{"compound": "hydroxyl-covered monoclinic ZrO2(001) with a bridging OH density of 7.5 × 10¹⁴ cm⁻²", "system": "adsorbed product of the step O-H* + Zr(NMe2)4 → O-Zr(NMe2)3* + HNMe2, θ = 0.93 nm⁻²", "method": "r2SCAN on r2SCAN+rVV10 geometries", "remark": "the product may have lower forms", "shift of the vacuum level by the adsorbate (relative to the adsorbate-free surface) [eV]": -0.48}
{"compound": "hydroxylated α-Al2O3(0001) termination with 15.3 μ-OH/nm²", "system": "reacted atomic F (turned into HF (with H from the slab, with no bond to the surface)), θ = 0.73 nm⁻²", "method": "r2SCAN on r2SCAN+rVV10 geometries", "remark": "other products may be lower", "shift of the vacuum level by the adsorbate (relative to the adsorbate-free surface) [eV]": 0.67}
{"compound": "bare AlN (10-10) substrate", "system": "intact adsorbed Si2Cl6, θ = 1.08 nm⁻²", "method": "r2SCAN on r2SCAN+rVV10 geometries", "remark": "at best metastable, as a reacted form is lower", "shift of the vacuum level by the adsorbate (relative to the adsorbate-free surface) [eV]": -0.61}
{"compound": "hydroxylated (-111) surface of monoclinic HfO2 with 2.3 terminal and 2.3 bridging OH groups per nm²", "system": "adsorbed product of the step O-H* + Sn(NMe2)4 → O-Sn(NMe2)3* + HNMe2, θ = 0.76 nm⁻²", "method": "r2SCAN on r2SCAN+rVV10 geometries", "remark": "the product may have lower forms", "shift of the vacuum level by the adsorbate (relative to the adsorbate-free surface) [eV]": -0.58}
{"compound": "bare (0001) face of beta-Si3N4", "system": "intact adsorbed Zr(NMe2)4, θ = 0.67 nm⁻²", "method": "r2SCAN on r2SCAN+rVV10 geometries", "remark": "the surface is metastable, as it has a lower form; partly dissociated, with a bond stretched by over 18%", "shift of the vacuum level by the adsorbate (relative to the adsorbate-free surface) [eV]": -1.38}
{"compound": "α-cristobalite SiO2(101) with 4.9 single silanols per nm²", "system": "adsorbed product of the step O-H* + Mo(NMe2)4 → O-Mo(NMe2)3* + HNMe2, coverage 0.61 per nm²", "method": "r2SCAN on r2SCAN+rVV10 geometries", "remark": "the product may have lower forms", "shift of the vacuum level by the adsorbate (relative to the adsorbate-free surface) [eV]": -0.71}
{"compound": "bare (010) face of beta-Ga2O3", "system": "intact adsorbed HfCp(NMe2)3, θ = 0.73 nm⁻²", "method": "r2SCAN on r2SCAN+rVV10 geometries", "remark": "the surface is metastable, as it has a lower form; partly dissociated, with a bond stretched by over 18%; a bond of the surface opens", "shift of the vacuum level by the adsorbate (relative to the adsorbate-free surface) [eV]": -0.67}
{"compound": "hydroxyl-terminated bixbyite In2O3(111) with 3.4 bridging OH groups per square nanometer", "system": "intact adsorbed HCOOH, θ = 0.56 nm⁻²", "method": "r2SCAN on r2SCAN+rVV10 geometries", "remark": "at best metastable, as a reacted form is lower", "shift of the vacuum level by the adsorbate (relative to the adsorbate-free surface) [eV]": 0.28}
{"compound": "OH/H-terminated Si(100)-(2×1) (one of each per dimer, all OH on the same side of the dimer row)", "system": "reacted COS (inserted into a surface Si-Si bond), θ = 0.85 nm⁻²", "method": "r2SCAN on r2SCAN+rVV10 geometries", "remark": "the surface is metastable, as it has a lower form; other products may be lower", "shift of the vacuum level by the adsorbate (relative to the adsorbate-free surface) [eV]": 0.35}
{"compound": "fluorinated wurtzite ZnO(10-10), with 11.9 F per nm²", "system": "intact adsorbed MeOH, coverage 0.75 per nm²", "method": "r2SCAN on r2SCAN+rVV10 geometries", "remark": "the surface is metastable, as it has a lower form", "shift of the vacuum level by the adsorbate (relative to the adsorbate-free surface) [eV]": -0.44}
{"compound": "adsorbate-free (100) surface of Si0.5Ge0.5 with p(2×2)-ordered tilted dimers", "system": "intact adsorbed AlMe2Cl, θ = 0.82 nm⁻²", "method": "r2SCAN on r2SCAN+rVV10 geometries", "remark": "one random arrangement of the alloy; at best metastable, as a reacted form is lower", "shift of the vacuum level by the adsorbate (relative to the adsorbate-free surface) [eV]": -0.08}
{"compound": "hydroxylated SnO2(110) surface of rutile carrying 4.7 terminal plus 4.7 bridging OH per nm²", "system": "adsorbed product of the step O-GaEt2* + H2O → O-GaEt(OH)* + C2H6 (earlier: GaEt3 binds at O-H and loses Et as C2H6), θ = 0.78 nm⁻²", "method": "r2SCAN on r2SCAN+rVV10 geometries", "remark": "the product may have lower forms", "shift of the vacuum level by the adsorbate (relative to the adsorbate-free surface) [eV]": -0.15}
{"compound": "bare InP (110) substrate", "system": "intact adsorbed AsH3, θ = 0.68 nm⁻²", "method": "r2SCAN on r2SCAN+rVV10 geometries", "shift of the vacuum level by the adsorbate (relative to the adsorbate-free surface) [eV]": -0.44}
{"compound": "bare hexagonal La2O3(0001) surface", "system": "reacted Si2H6 (split into SiH3 (on O) and SiH3 (on La)), θ = 0.83 nm⁻²", "method": "r2SCAN on r2SCAN+rVV10 geometries", "remark": "other products may be lower", "shift of the vacuum level by the adsorbate (relative to the adsorbate-free surface) [eV]": 0.52}